First-principles data

| crystal | symmetry | system | functional | minimum F-Ta distance [Å] | minimum F-N distance [Å] | distance between the F atom and the closest Ta site of the perfect lattice [Å] |
|---|---|---|---|---|---|---|
| Ta2N | P-31m | interstitial F, most stable site, F next to 4 Ta and 3 N | r²SCAN | 2.04 | 2.24 | 1.57 |